Q: What does DFT (PBEsol) give for the band of the bend of SiH bonded to three Si (2 modes per cell) at the reacting site after the step Si2H6(g) → Si2H5* + H* (at the two atoms of one dimer (bare Si and bare Si)) on adsorbate-free Si(001)-(2x1) (cell area 2.4 nm²) (remark: the product may have lower forms)?
A: The harmonic band position averaged over modes with intensities as weights is 581 1/cm.

Q: What does DFT (PBEsol) give for the band of the bend of OH bonded to Si (2 modes per cell) at the reacting site after the step O-MoCl4* + H2O → O-MoCl3(OH)* + HCl (earlier: MoCl5 binds at O-H and loses Cl as HCl) on α-cristobalite SiO2(101) with 4.9 single silanols per nm² (1.6 nm² cell) (remark: such values missed their lab check in r2SCAN+rVV10; the product may have lower forms)?
A: The harmonic band position averaged over modes with intensities as weights is 1000 1/cm.